Simulation summary

Within r2SCAN+rVV10, a (101)-oriented InSbS$_{4}$ surface (P2/m, #10) (remark: may be polar) is found to have a γ$_{surf}$ of 0.40 J/m2.
Li3CuO3 (P42/mnm) was studied in DFT-r2SCAN, where its E$_{form}$ equals -1.63 eV atom⁻¹.
Within DFT-r2SCAN, a (411)-oriented La$_{3}$Au$_{3}$Bi$_{4}$ surface (I-43d, #220) (remark: may be polar) is found to have a γ$_{surf}$ of 0.88 J/m2.
a (101)-oriented Fe$_{4}$Al$_{3}$Si surface (I4/mmm, #139) (slab: large) was studied in RPBE, where its RPBE ΔE$_{ads}$(*O) equals -0.642 eV.
A silicon interstitial defect (Si$_\text{i}$) in Zr$_{3}$GeN$_{2}$ (P6$_{3}$/mmc, #194) was studied in DFT-r2SCAN (remark: with the framework broken), where its E$_{bind}$ (single Si interstitial) equals -1.13 eV.
A neutral Se vacancy in Bi2Sn3Se6 (R-3m) (Se-rich) was studied in r2SCAN+rVV10, where its formation energy equals 1.90 eV.
Within r2SCAN+rVV10, L12 Pd$_{3}$Sn is found to have a net magnetic moment μ of 0.00 μ_B/atom.
Within r2SCANh, Lu$_{12}$Sb$_{3}$PO$_{28}$ (C2/m, #12) is found to have a calculated fundamental gap including spin–orbit effects of 4.55 eV, a crystal density of 9.12 g/cm3 and a ΔE vs. competing phases of 54 meV atom⁻¹.
TiV$_{2}$N$_{3}$ (Immm, #71) was studied in DFT-r2SCAN, where its max. atomic moment equals 1.30 μB, its net magnetization equals 0.00 T, its modulus of the electron spin polarization P(E$_{F}$) equals 0.00 % and its energy by which FM order is favored over the best competing order equals -185 meV per magnetic atom.
Within r2SCAN+rVV10, MoAs2O6 (Aea2) is found to have a volume per atom of 14.0 Å³/atom.
Within DFT-r2SCAN, Mn$_{6}$Co$_{5}$Al (Cmmm, #65) is found to have a max. atomic moment of 3.21 μB, a net magnetization of 2.06 T, a modulus of the electron spin polarization P(E$_{F}$) of 38 % and an energy by which FM order is favored over the best competing order of 57 meV per magnetic atom.
BiSc$_{4}$Te$_{3}$ (I4/mmm, #139) was studied in r2SCAN+rVV10, where its net magnetic moment μ equals 0.00 μ_B/atom.
KZnInSe3 (Cmcm) (elements: metals) was studied in DFT-r2SCAN, where its minimum anti-site pair energy equals 0.57 eV.
The (31-2) surface of Sc2Hf3N4 (C2/m) was studied in the study of adsorption in HSE06 (starting from r2SCAN's structures), where its O adsorption energy (HSE06) equals -2.923 eV.
Mg3MoO6 (R3) was studied in DFT-r2SCAN, where its crystal density equals 4.20 g/cm3, its ΔE vs. competing phases equals 44 meV atom⁻¹ and its cohesive energy E$_{c}$ equals 5.42 eV atom⁻¹.
Within r2SCAN+rVV10, the (22-1) surface of Sr3La(CN2)2F5 (Cm) is found to have a γ$_{surf}$ of 0.88 J/m2.
Within RPBE, Ga$_{2}$SbAs (I-42d, #122) is found to have a RPBE ΔE$_{ads}$(*H) of 0.76 eV.
SrCaRu2O6 (Pmc21) was studied in DFT-r2SCAN, where its calculated VBM–CBM gap equals 0.00 eV.
Within DFT-r2SCAN, Sc$_{2}$InSe (P4/nmm, #129) is found to have a net magnetic moment μ of 0.00 μ_B/atom.
Within DFT-HSE06, AgGaTeS (Cc, #9) is found to have a volume per atom of 26.0 Å³/atom.
Sb$_{2}$Si$_{3}$O$_{9}$ (P6$_{3}$/m, #176) was studied in DFT-HSE06, where its calculated smallest direct band-gap energy E$_{g}$,dir equals 5.78 eV.
Within DFT-r2SCAN, the (010) surface of Sr2Pd (Pnma) is found to have a γ$_{surf}$ of 0.46 J/m2.
Within r2SCAN+rVV10, a (110)-oriented InAs$_{2}$Te surface (P4/mmm, #123) (remark: perhaps lowered by a distortion) is found to have a γ$_{surf}$ of 0.20 J/m2.
Within DFT-PBEsol, a (001)-oriented MgZr$_{8}$ surface (Cmcm, #63) is found to have an E$_{vac}$ − E$_{F}$ of 4.19 eV.